When Sn_Mn in L12 MnNi3 [#221] (25% Sn substitution) is calculated with r²SCAN, the electronic DOS in a window of about ±0.4 eV centered on the Fermi energy is 0.598 states/eV per atom, the spin polarisation of the electronic states near the Fermi level is -33.60 %, the total spin magnetic moment of the cell is 17.49 μ_B and the maximum spin magnetic moment on a single atom is 3.630 μ_B.

When Pt substituting for Cu in YbPdCu4 [F-43m] (1 in 16) is calculated with MVS, the electronic DOS in a window of about ±0.4 eV centered on the Fermi energy is 0.267 states/eV per atom.

We ran r²SCAN on H_i^0 in BaSrFeO4 [#63] (supercell size: 28 atoms) (remark: doubtful: the cells may differ in a second way, such as a distortion that only some of them made, so their differences needn't come from the stated change) and found that its electronic DOS in a window of about ±0.4 eV centered on the Fermi energy is 0.083 states/eV per atom, its spin polarisation of the electronic states near the Fermi level is 42.94 % and its total spin magnetic moment of the cell is 16.89 μ_B.

When Mo_Ta in TaNi3 [#194] (sublattice concentration 1/6) is calculated with optB88-vdW, the electronic DOS in a window of about ±0.4 eV centered on the Fermi energy is 0.609 states/eV per atom.

We ran MS-B86bl on TiNbGaAl [#47] and found that its electronic DOS in a window of about ±0.4 eV centered on the Fermi energy is 0.540 states/eV per atom.

When Nb_Zr in ZrWO4 [#141] (sublattice concentration 1/4) is calculated with r²SCAN, the electronic DOS in a window of about ±0.4 eV centered on the Fermi energy is 0.802 states/eV per atom.

We ran LDA on Sr4Mg4GaSn3 [#6] and found that its electronic DOS in a window of about ±0.4 eV centered on the Fermi energy is 0.351 states/eV per atom.

We ran r²SCAN on In_Mg in SrCa3Mg [#221] (sublattice concentration 1/6) and found that its electronic DOS in a window of about ±0.4 eV centered on the Fermi energy is 0.946 states/eV per atom.